Calculated properties

| compound | symmetry | theory | modulus of rigidity [GPa] | Young's modulus E [GPa] |
|---|---|---|---|---|
| TiNiSi-type AlPdY | - | DFT (r2SCAN) | 33 | 89 |
| ilmenite-type SnTiO3 | #148 | r2SCAN+U+rVV10 | 30 | 73 |
| AlGa2N3 | #44 | DFT (r2SCAN) | 119 | 297 |
| Ti2CaO4 | #63 | DFT (r2SCAN) | 98 | 252 |
| AlCuSeS | #24 | DFT (r2SCAN) | 35 | 90 |
| LaSc4Ag5 | P4/mmm | DFT (r2SCAN) | 31 | 82 |
| Nb2In4C5 | R-3m | DFT (r2SCAN) | 49 | 130 |
| Mo5V6Ti | #65 | DFT (r2SCAN) | 45 | 126 |
| Al5As3Se3 | #25 | r2SCAN+rVV10 | 31 | 77 |
| Gd4AsSe3 | I4/mmm | DFT (r2SCAN) | 47 | 117 |
| AlInO2 | #166 | r2SCAN+rVV10 | 103 | 258 |
| MgLi2F4 | #55 | r2SCAN+rVV10 | 39 | 98 |
| AlHf2Ge3 | #38 | DFT (r2SCAN) | 83 | 203 |
| GaAuTeS | #9 | r2SCAN+rVV10 | 16 | 42 |
| Heusler SnMnPd2 | - | DFT (r2SCAN) | 35 | 98 |
| Pt3Ba8P | #166 | r2SCAN+rVV10 | 6 | 16 |
| AsTeSe4 | #12 | r2SCAN+D4 | 14 | 37 |
| In3Se2 | #166 | r2SCAN+rVV10 | 21 | 54 |
| calcium zirconium borate (CaZr(BO3)2) | #148 | DFT (r2SCAN) | 59 | 152 |
| MnIn2F6 | P-1 | r2SCAN+rVV10 | 28 | 73 |
| Al2Ba2Br | #194 | r2SCAN+rVV10 | 22 | 55 |
| La5IrS4 | I4/m | DFT (r2SCAN) | 32 | 84 |
| PrCsS2 | #194 | r2SCAN+rVV10 | 24 | 62 |
| Ir2Si | #62 | DFT (PBEsol) | 121 | 321 |
| MgCdS2 | P-4m2 | r2SCAN+rVV10 | 18 | 49 |
| NiTi4C2 | #63 | DFT (r2SCAN) | 116 | 290 |
| V2RhS4 | #12 | DFT (r2SCAN) | 60 | 149 |
| Al2Cu4Zr | #139 | DFT (r2SCAN) | 73 | 187 |
| La2GeCl2 | #164 | DFT (r2SCAN) | 16 | 39 |
| Tm3Sb | #86 | DFT (r2SCAN) | 34 | 87 |
| Na2SiSe3 | #36 | DFT (r2SCAN) | 10 | 25 |
| SnMg2GeN4 | #121 | DFT (r2SCAN) | 78 | 199 |